Task: estimate the G0W0@ωB97X-D3(BJ)//ωB97X-D3(BJ) result for gaseous Ni(dmamp) (name: (1-dimethylamino-2-methyl-2-propoxo)nickel) (remark: not checked against measurements).
Answer: binding energy of the occupied level numbered 37 from the HOMO, degenerate sets counted once 29.3 eV